First-principles data

Formula & Symmetry & Case & Method & Result \\
\hline
Cu3In2AlO6 & C2/m & (100) surface, 7.0 Å film & GGA-PBEsol & IP 5.65 eV \\
TaW2MoSe8 & Pmm2 & neutral Se-on-W antisite (site 1 of 2), 24-atom cell, from the pure elements & PBE+D3(BJ) & defect formation energy 3.64 eV \\